At the scalar-relativistic Hartree-Fock level, the rhodium–hafnium neutral-atom pair in isolation (b = 0 trajectory on the lowest electronic state found, as a function of relative translational energy) (remark: not checked against measurements) shows a turning-point distance for a collision energy of 300 eV of 0.938 Å, a turning-point distance for a collision energy of 1000 eV of 0.713 Å and a turning-point distance for a collision energy of 3000 eV of 0.526 Å.
According to LDA, AbA/CaC/AbA-stacked 3-layer WSe<sub>2</sub> (planes listed from the bottom, A/B/C for anions, vertical displacement field given as D/ε0, positive values point upward, coordinates frozen, lower vacuum potential subtracted from upper, not counting the external field's own drop) (remark: not checked against measurements) has an electrostatic potential jump at a displacement field of 2 V/nm of 3372.7 mV.
According to HSE06 on r2SCAN geometries, the IDB* inversion domain boundary on (10-10) in zinc monoxide in P6<sub>3</sub>mc, no. 186 (hole concentration 2×10²⁰ cm⁻³) (remark: not checked against measurements; the cell has little or no gap) has a fault energy per unit area of 149 mJ/m².
At the LC-ωPBE-D3(BJ)/SMD//B3LYP-D4 with no outer waters level, the aqueous conversion of [Co(C2H4NO2)(H2O)4]²⁺ (octahedral, singlet, ligand bound by 1 amine N and 1 carboxyl O) to [Co(C2H4NO2)(H2O)5]²⁺ (octahedral, quintet, ligand bound by 1 carboxyl O) (balanced by liquid water; ligand, in any protonation state: glycinate) (remark: not checked against measurements) shows a standard free energy change ΔG° at 25 °C of 64.0 kJ mol⁻¹.